Calculated properties

1. Nb₇Rh (space group R3̄m), neutral Hᵢ center, supercell size: 32 atoms, chemical potential limit: Nb-rich: r2SCAN+SOC (remark: doubtful: it includes the strain energy of another functional's geometry) defect formation energy -0.21 eV
2. Sc₂ZrPd₃ (space group P4/mmm), neutral V_Zr center, 24-atom supercell, elemental reference states: HSE06 (remark: doubtful: it includes the strain energy of another functional's geometry) defect formation energy 1.74 eV
3. Hf3NbTi2C6 (space group C2/m), neutral Hf-on-Ti antisite, 24-atom cell, from the pure elements: PET-OMat-S (machine-learned potential) defect formation energy -0.25 eV
4. Ti₂NAs (space group R3m), neutral V_Ti center (site 1 of 2), 28-atom supercell, elemental reference states: SG4 (remark: doubtful: it includes the strain energy of another functional's geometry) defect formation energy 4.13 eV
5. TiSn₄Se₁₀ (space group P3̄m1), neutral Hᵢ center, 45-atom supercell, elemental reference states: HSE06+D3(BJ) (remark: doubtful: it includes the strain energy of another functional's geometry) defect formation energy 0.87 eV
6. SrMg₂InGe (space group I4mm), neutral V_Sr center, 25-atom supercell, elemental reference states: TM (remark: doubtful: it includes the strain energy of another functional's geometry) defect formation energy 3.10 eV
7. PdCuAl₂ (space group P4/mmm), neutral V_Pd center, 32-atom supercell, elemental reference states: r2SCAN+rVV10 defect formation energy 1.87 eV
8. GaBAs₂ (space group Fmm2), neutral Cuᵢ center, 32-atom supercell, elemental reference states: vdW-DF2 defect formation energy 2.44 eV
9. MgAg₂AsS₄ (space group I4̄), neutral V_As center, 32-atom supercell, elemental reference states: PBEsol defect formation energy 1.98 eV
10. NbWMoS₆ (space group P3m1), neutral S_W center, 36-atom supercell, elemental reference states: rVV10 defect formation energy 5.64 eV
11. W3B (space group Cmcm), neutral B vacancy, 24-atom cell, B-rich: BLYP (remark: doubtful: it includes the strain energy of another functional's geometry) defect formation energy 1.61 eV
12. Ca₅Mg (space group P6̄2m), neutral V_Ca center (next to 9 Ca and 3 Mg), supercell size: 36 atoms, chemical potential limit: Mg-rich: OFR2 (remark: doubtful: it includes the strain energy of another functional's geometry) defect formation energy 0.98 eV
13. PtSnS (space group Pca21), neutral Sn-on-Pt antisite, 24-atom cell, from the pure elements: r2SCAN+SOC (remark: doubtful: it includes the strain energy of another functional's geometry) defect formation energy 2.70 eV
14. W₃MoSe₂Te₆ (space group P6̄m2), neutral Te_Se center, 36-atom supercell, elemental reference states: rVV10 defect formation energy 0.57 eV
15. Ga₆PAs₂Sb₃ (space group Cm), neutral P_Ga center (next to 2 As and 2 Sb), 36-atom supercell, elemental reference states: HSE06 (remark: doubtful: it includes the strain energy of another functional's geometry) defect formation energy 2.50 eV
16. Sc₂InGaO₆ (space group R3), neutral V_In center, 40-atom supercell, elemental reference states: r²SCAN defect formation energy 8.26 eV
17. TaPt₉Ga₂ (space group P4/mmm), neutral V_Pt center (site 1 of 4), 24-atom supercell, elemental reference states: r2SCAN+SOC (remark: doubtful: it includes the strain energy of another functional's geometry) defect formation energy 1.79 eV
18. Ta₂NbWC₂ (space group P3m1), neutral Wᵢ center, 24-atom supercell, elemental reference states: PET-OMat-S (machine-learned potential) defect formation energy 8.33 eV
19. La₃MnGaSe₇ (space group P6₃), neutral Ga_La center, 24-atom supercell, elemental reference states: SevenNet-0 (machine-learned potential) (remark: not the ground state) defect formation energy 4.89 eV
20. MgLaScIn (space group F4̄3m), neutral Sc_La center, 32-atom supercell, elemental reference states: HSE06 (remark: doubtful: it includes the strain energy of another functional's geometry) defect formation energy 0.46 eV
21. Pt₂AgSn₄ (space group R3̄m), neutral Ag_Pt center, 28-atom supercell, elemental reference states: AM05 (remark: doubtful: it includes the strain energy of another functional's geometry) defect formation energy 1.60 eV
22. Cd₃ZnSe₃Te (space group Pm), neutral Zn_Cd center (site 1 of 3), 32-atom supercell, elemental reference states: HSE06 defect formation energy -0.08 eV
23. SrAlSi₂ (space group P3̄m1), neutral Hᵢ center, 32-atom supercell, elemental reference states: HSE06 (remark: doubtful: it includes the strain energy of another functional's geometry) defect formation energy 0.10 eV
24. FrNa₂SbS₄ (space group I4̄2m), neutral V_Na center, 32-atom supercell, elemental reference states: N12 (remark: doubtful: it includes the strain energy of another functional's geometry) defect formation energy 3.24 eV
25. W₂Mo₇Pt₃ (space group Pm), neutral Pt_Mo center (site 1 of 4), 24-atom supercell, elemental reference states: PET-MAD-S 1.6 (machine-learned potential) defect formation energy -1.32 eV
26. Ba₃RuCu₂O₉ (space group P3̄m1), neutral Ru_Cu center, 30-atom supercell, elemental reference states: r²SCAN defect formation energy -3.23 eV
27. In₆N₂P₃Sb (space group Pm), neutral V_N center (site 1 of 2), 24-atom supercell, elemental reference states: MACE-MPA-0 (machine-learned potential) defect formation energy -0.07 eV
28. Au₃InSnBi (space group R3), neutral In_Bi center, 24-atom supercell, elemental reference states: HSE06 (remark: doubtful: it includes the strain energy of another functional's geometry) defect formation energy -0.25 eV
29. Ga₅AlNP₅ (space group Pm), neutral Liᵢ center, 24-atom supercell, elemental reference states: r2SCAN+D3(BJ) defect formation energy 0.12 eV
30. MgCd4HgTe6 (space group Cm), neutral Mg interstitial, 36-atom cell, from the pure elements: r²SCAN defect formation energy -0.35 eV
31. Ta₇Mo (space group Pmmm), neutral V_Ta center (site 4 of 5), supercell size: 32 atoms, chemical potential limit: Mo-rich: r²SCAN defect formation energy 3.69 eV
32. Mo₃ReS₄Se₄ (space group Pmm2), neutral Hᵢ center, 24-atom supercell, elemental reference states: r2SCAN+D3(BJ) defect formation energy 1.40 eV